Simulation summary

lutetium hafnate (Ama2) / DFT-r2SCAN / ΔEf: -3.79 eV per atom
cesium hexachlorobismuthate(III) (P2_1/c) / r²SCAN+rVV10 / ΔEf: -1.94 eV per atom
Rb2HgF4 (R3m) / DFT-HSE06 / ΔEf: -2.22 eV per atom
Cs3TlTeS (P2_1/m) / optB86b-vdW / ΔEf: -0.94 eV per atom
Bi3ThO4F5 (P2_1/m) / DFT-r2SCAN / ΔEf: -2.66 eV per atom
ZnCo2Se4 (C2/m) / DFT-r2SCAN / ΔEf: -0.33 eV per atom
CaY2Be3Si3 (P-62m) / DFT-r2SCAN / ΔEf: -0.59 eV per atom
TlCuF4 (I4/mcm) / DFT-r2SCAN / ΔEf: -1.81 eV per atom